[HSE06] Ni2 Sb1 Sn1 in R-3m (remark: doubtful: it relaxed to a cell whose proportions differ from the given one's by over 8%): bulk modulus B0 = 103 GPa
[SevenNet-l3i5+D3(BJ) (machine-learned potential)] ordered W0.25Mo0.75SeTe in P3m1: mean atomic volume = 22.1 Å³/atom
[PET-MAD-S 1.6+D3(BJ) (machine-learned potential)] Mg2BeZnSe4 in I-42m: modulus of rigidity (Hill average) = 25.40 GPa, isotropic Young's modulus in the Voigt–Reuss–Hill (VRH) scheme = 66.51 GPa, second-order elastic constant C11 = 76.92 GPa, second-order elastic constant C12 = 47.83 GPa, second-order elastic constant C13 = 47.06 GPa, second-order elastic constant C33 = 85.95 GPa
[PBEsol] Au1 Ca1 Ga1 Sr1 in R3m: mean atomic volume = 31.3 Å³/atom
[BEEF-vdW] Al1 Ni2 Ru3 in P3m1: heat of formation = -0.10 eV atom⁻¹
[HSE06] Lu2 O4 Pb1 in Cmcm: mass density = 10.08 g/cc, nearest-neighbor distance averaged over all atoms = 2.242 Å, unit cell dimension a = 3.339 Å, cell length b = 10.97 Å, c-axis lattice parameter = 11.18 Å, average bond length from Pb to its 6 closest atoms = 2.650 Å
[PET-OMAD-S (machine-learned potential)] Al3 Mg1 Ru2 in P4/mmm: bulk modulus B0 = 130 GPa
[r²SCAN] Ge1 Li2 Pb1 S3 Se1 in Cm (remark: doubtful): hole eff. mass (directional harmonic avg.) = 0.533 m_0
[r2SCAN+D3(BJ)] S1 Se1 V1 in P3m1 (remark: without LO-TO splitting): highest optical phonon frequency at Γ = 426 cm⁻¹
[PBEsol] Al2 C1 Te1 in I-42d: bulk modulus B0 = 94 GPa
[PBEsol] Al4 Cu1 Ni1 Rh6 in I4/mmm, -1.5% biaxial strain in the (100) plane (remark: without LO-TO splitting): highest optical phonon frequency at Γ = 386 cm⁻¹
[r2SCANh] Cd2 O7 P2 in C2/m: theoretical bandgap = 4.70 eV